First-principles data

Ga2AlAs3 in I-4m2, +1% biaxial strain in the (001) plane; DD-RSH-CAM; computed Eg: 1.53 eV